formula, space group, case, method, static dielectric constant, experiment
InGaAlN3, No. 156, -, DFT (PBE), 45.2, -
Mg3Zn3TeS2Se3, No. 157, -, DFT (PBE), 9.2, -
vacancy-ordered double perovskite Cs2SnCl6, Fm-3m, +1% biaxial strain in the (001) plane, DFT (PBE), 6.8, -
ZrO2, P42/nmc, -, DFT (PBEsol), 50.0, "static permittivity 26 (tetragonal, ceramic, 298 K, at 100 kHz)"